First-principles data

FeSi, (110)-oriented film, about 14 Å thick, with Os for the outermost Fe; TASK; work function Φ: 4.58 eV
TiPt2Al in P4/mmm, (110) surface, 6.0 Å film; MS-B86bl; work function Φ: 4.43 eV